Simulation summary

DFT-r2SCAN gives Hf incorporated on the Ti sublattice (Hf(Ti)) in TiZn (No. 123) (1 in 16) a length of lattice vector a of 2.872 angstrom, a length of lattice vector c of 3.726 angstrom, an average distance from the dopant site to its 12 nearest neighbors of 2.835 angstrom and a volume change per atom of 1.121 %.

PET-OMat-S (machine-learned potential) gives Sn incorporated on the Ga sublattice (Sn(Ga)) (4-fold site) in La2Au4AgGa3 (No. 21) (1 in 9) a ΔE_sub of -0.24 eV.

r2SCAN+rVV10 predicts that a neutral Cu vacancy (next to 6 Cu and 6 Zn) in NiCu7Zn4 (P-1) (24-atom cell) has a DOS near EF (about ±0.4 eV) of 0.326 states/eV per atom.

M11-L predicts that La2VAsO8 (No. 119) (remark: doubtful) has a harmonic mean of the directional hole effective masses of 4.631 m₀.

MACE-MPA-0 (machine-learned potential) gives the (100) face of HoAu2Si2 (No. 139) (8.5 Å film) a γ_surf of 0.99 J/m².

r2SCAN+D4 gives CsF2 (I4/mmm) a computed width of the largest electronic gap close to EF of 1.964 eV and a computed occupied-unoccupied gap of 1.964 eV.

MEAM (force field) gives MnFe2Co3Ni4 (No. 25) a mean atomic volume of 11.3 Å^3/atom.

DFT-HSE06 predicts that F incorporated on the O sublattice (F(O)) in Fr2WOCl5 (No. 107) (1 in 4) has a DOS near EF (about ±0.4 eV) of 0.280 states/eV per atom.

rVV10 predicts that a neutral vacancy on the I sublattice (V(I)) (site 1 of 2) in NbOBrI2 (No. 5) (30-atom cell) has a computed width of the largest electronic gap close to EF of 0.474 eV and a computed occupied-unoccupied gap of 0.262 eV.

DFT-r2SCAN gives C incorporated on the P sublattice (C(P)) (next to 1 Al and 3 Ga) in Ga2Al2NP3 (No. 156) (16.7% C) (remark: doubtful) a cell spin magnetic moment of 0.129 Bohr magnetons and a maximum spin magnetic moment on a single atom of 0.037 Bohr magnetons.

DFT-r2SCAN predicts that Bi substituting for Ir (site 2 of 2) in FeIr3 (P4/mmm) (1 in 24) (remark: doubtful) has a cell spin magnetic moment of 0.755 Bohr magnetons.

DFT-HSE06 gives the (111) face of Sc6Si2C (No. 225) (5.0 Å film) (remark: doubtful: it includes the strain energy of another functional's geometry) a γ_surf of 1.22 J/m².

optB88-vdW predicts that N incorporated on the O sublattice (N(O)) (next to 2 Ca and 2 Sn) in Ca3Sn2O7 (No. 36) (1 in 14) (remark: doubtful) has a computed width of the largest electronic gap close to EF of 1.387 eV.

HSE12s predicts that NiAlNO (No. 129) (remark: doubtful) has a computed lowest direct band-gap energy E_dir of 0.214 eV.

DFT-HSE06 predicts that the (010) face of Zr2N2O (No. 12) (6.4 Å film) has a computed band gap Eg of 2.28 eV.

DFT (LDA) predicts that BiBO3 (No. 14) has a computed lowest direct band-gap energy E_dir of 3.128 eV.

r2SCAN+rVV10 predicts that the (110) face of Ti3Ni2 (No. 123) (8.4 Å film) has a γ_surf of 1.95 J/m².

HSE12s gives a (100) film of Ag4Al3 (about 11 Å thick ({211} on the underlying cubic axes), with Cu for the outermost Ag) a DOS near EF (about ±0.2 eV) of 0.329 states/eV per atom.

DFT-r2SCAN gives a neutral In-on-Cu antisite in CuInTe2 (R3m) (28-atom cell, from the pure elements) a formation energy E_f of 0.88 eV.

DFT-HSE06 predicts that a neutral vacancy on the Sn sublattice (V(Sn)) (site 1 of 4) in ordered Sn0.4Si0.6 (No. 8) (30-atom cell, Si-rich) (remark: doubtful: it includes the strain energy of another functional's geometry) has a formation energy E_f of 1.73 eV.

HSE06+D3(BJ) gives Te incorporated on the Se sublattice (Te(Se)) (site 4 of 7) in HfSn3SSe7 (No. 156) (1 in 21) (remark: doubtful: it includes the strain energy of another functional's geometry) a ΔE_sub of 0.64 eV.

DFT-r2SCAN predicts that a neutral vacancy on the N sublattice (V(N)) in Zr4InGeN2 (No. 187) (32-atom cell) has an average outward relaxation of the first-neighbor shell around the defect of 0.047 angstrom and a max. displacement of host atoms of 0.059 angstrom.

DFT-r2SCAN gives the (100) face of Ga4AlN3P2 (No. 5) (7.7 Å film) (remark: doubtful: the cells may differ in a second way, such as a distortion that only some of them made, so their differences needn't come from the stated change) an electron affinity (EA) of 4.71 eV.

DFT-PBEsol predicts that the (110) face of B19 WIr (No. 51) (3.5 Å film) has an electron work function of 4.63 eV.

HISS gives the (11-20) surface of Zr4CuC2N (R-3m) (8.2 Å film) an electron work function of 2.96 eV.

HISS gives the (10-10) surface of IrGa2 (P-62m) (12.3 Å film) an electron work function of 4.85 eV.

DFT-r2SCAN gives a sheet of FePd2O6 (P-31m) (1 layer) an electron work function of 7.21 eV.

r2SCAN+SOC predicts that the (010) face of ZnWO4 (No. 14) (7.0 Å film) has an electron affinity (EA) of 5.22 eV.

r2SCAN+rVV10 gives a neutral vacancy on the Mo sublattice (V(Mo)) in a sheet of CoTeMoO6 (36-atom cell) (remark: not the ground state) a cell spin magnetic moment of 14 Bohr magnetons and a maximum spin magnetic moment on a single atom of 2.659 Bohr magnetons.

r2SCAN+rVV10 gives the (11-20) face of SrGaSi (No. 187) (16.6 Å film) an electron work function of 3.79 eV.

LAK predicts that Bi2Si3S9 (No. 176) (remark: doubtful: it includes the strain energy of another functional's geometry) has an E_f of -0.56 eV/atom.

DFT-HSE06 gives Pb2ZnReO6 (I4/m) a net magnetization of 0.10 μB per atom.